{"formula": "EuSnF7", "sg": "P21", "case": "119Sn Mössbauer spectroscopy", "xc": "r2SCAN meta-GGA", "isomer shift against CaSnO3 or SnO2 (Sn) [mm/s]": -0.38, "quadrupole splitting (Sn) [mm/s]": 0.19, "field gradient Vzz (Sn) [×10²¹ V/m²]": -2.04, "field gradient's asymmetry (Sn)": 0.86}
{"formula": "HfTaNi6", "sg": "P-6m2", "xc": "r2SCAN meta-GGA", "resistivity times mean free path along worst axis [×10⁻¹⁶ Ω m²]": 35.3}